According to r2SCAN+rVV10, Sc$_{2}$Zr$_{2}$Ti$_{3}$MnP$_{4}$ [Cmm2] (remark: doubtful: it includes the strain energy of another functional's geometry) has a mixing energy relative to Sc$_{2}$Zr$_{3}$Ti$_{3}$P$_{4}$ and Sc$_{2}$Ti$_{3}$Mn$_{3}$P$_{4}$ in the Pmm2 structure of -14.42 meV atom⁻¹.